{"compound": "ScAlCl6", "space_group": "C2, no. 5", "method": "optB88-vdW", "formation energy from the elements [eV/atom]": -2.14}
{"compound": "Al4GaN4As", "space_group": "Imm2, no. 44", "method": "r2SCAN meta-GGA", "formation energy from the elements [eV/atom]": -0.99}
{"compound": "N2Te3O2", "space_group": "C2/c, no. 15", "method": "DFT (PBEsol)", "remark": "doubtful: it includes the strain energy of another functional's geometry", "formation energy from the elements [eV/atom]": 0.25}
{"compound": "KRb2YI6", "space_group": "R-3, no. 148", "method": "rMS-RPBEl", "formation energy from the elements [eV/atom]": -1.56}
{"compound": "Cd3BeS3Te", "space_group": "R3m", "method": "WC", "remark": "doubtful: it includes the strain energy of another functional's geometry", "formation energy from the elements [eV/atom]": -0.59}
{"compound": "Sc2O2S", "space_group": "P-3m1, no. 164", "method": "HSE06 hybrid DFT", "remark": "doubtful: it includes the strain energy of another functional's geometry", "formation energy from the elements [eV/atom]": -3.26, "measured": "Sc2O2S (hexagonal, P63/mmc): formation enthalpy -1828 kJ/mol, or -3.789 eV/atom (298 K)"}
{"compound": "SiGe3N4", "space_group": "Pm, no. 6", "method": "r²SCAN+D3(BJ)", "formation energy from the elements [eV/atom]": -0.31}
{"compound": "In7Zn2", "space_group": "P-31m, no. 162", "method": "PET-OMat-S (machine-learned potential)", "formation energy from the elements [eV/atom]": 0.05}
{"compound": "NiAu3In2", "space_group": "P-3m1, no. 164", "method": "r2SCAN meta-GGA", "formation energy from the elements [eV/atom]": -0.06}
{"compound": "BeZn3Se3Te", "space_group": "R3m, no. 160", "method": "r2SCAN meta-GGA", "formation energy from the elements [eV/atom]": -0.72}
{"compound": "TaP", "space_group": "P-62m, no. 189", "method": "r²SCAN+D3(BJ)", "formation energy from the elements [eV/atom]": -0.43}
{"compound": "CaGeP2O8", "space_group": "C2/m, no. 12", "method": "HSE06 hybrid DFT", "formation energy from the elements [eV/atom]": -2.42}
{"compound": "CdGa2SiO6", "space_group": "R3, no. 146", "method": "r2SCAN meta-GGA", "formation energy from the elements [eV/atom]": -2.09}
{"compound": "PdAl6Ge2", "space_group": "P-62m", "method": "OFR2", "formation energy from the elements [eV/atom]": -0.15}
{"compound": "RbY2CsS4", "space_group": "P-6m2, no. 187", "method": "r2SCAN meta-GGA", "formation energy from the elements [eV/atom]": -2.18}
{"compound": "MgYAu2", "space_group": "Fm-3m, no. 225", "method": "HSE06 hybrid DFT", "remark": "doubtful: it includes the strain energy of another functional's geometry", "formation energy from the elements [eV/atom]": -0.79}
{"compound": "Ti3Pt2Ga", "space_group": "P4/mmm, no. 123", "method": "r²SCAN+SOC", "formation energy from the elements [eV/atom]": -0.81}
{"compound": "TaCoSi", "space_group": "Cmcm, no. 63", "method": "r²SCAN+rVV10", "formation energy from the elements [eV/atom]": -0.62}
{"compound": "MgAu2Sn", "space_group": "P4/mmm, no. 123", "method": "DFT (PBEsol)", "formation energy from the elements [eV/atom]": -0.33}
{"compound": "Ca3In2As4", "space_group": "C2/m, no. 12", "method": "PET-OMat-S (machine-learned potential)", "formation energy from the elements [eV/atom]": -0.78}
{"compound": "CsInS2", "space_group": "I-4m2, no. 119", "method": "DFT (PBEsol)", "formation energy from the elements [eV/atom]": -0.94}
{"compound": "Ta2SiGe", "space_group": "Cmmm, no. 65", "method": "r²SCAN-L", "formation energy from the elements [eV/atom]": -0.07}
{"compound": "ZrNi2Cu3", "space_group": "P6/mmm", "method": "r²SCAN+rVV10", "formation energy from the elements [eV/atom]": -0.17}
{"compound": "CaPb2TeO6", "space_group": "C2/m, no. 12", "method": "HSE06 hybrid DFT", "formation energy from the elements [eV/atom]": -1.53}
{"compound": "Ti4Ga3Si5", "space_group": "Cm, no. 8", "method": "r2SCAN meta-GGA", "formation energy from the elements [eV/atom]": -0.49}
{"compound": "AgSn2", "space_group": "Pnnm", "method": "r²SCAN-L", "remark": "doubtful: it includes the strain energy of another functional's geometry", "formation energy from the elements [eV/atom]": 0.19}
{"compound": "AgCuIn2Te4", "space_group": "I-4, no. 82", "method": "DFT (PBEsol)", "formation energy from the elements [eV/atom]": -0.22}
{"compound": "Na2InSbI3Br3", "space_group": "P1, no. 1", "method": "r2SCAN meta-GGA", "formation energy from the elements [eV/atom]": -1.09}
{"compound": "Sr7CaAs4", "space_group": "R3m", "method": "r²SCAN+SOC", "formation energy from the elements [eV/atom]": -1.05}
{"compound": "Y6Al2C", "space_group": "Fm-3m, no. 225", "method": "DFT (PBEsol)", "formation energy from the elements [eV/atom]": -0.35}
{"compound": "YCuSe2", "space_group": "R-3m, no. 166", "method": "PET-MAD-S 1.6 (machine-learned potential)", "formation energy from the elements [eV/atom]": -1.30}
{"compound": "LaCu2B2C", "space_group": "I4/mmm, no. 139", "method": "PET-MAD-S 1.6 (machine-learned potential)", "formation energy from the elements [eV/atom]": -0.32}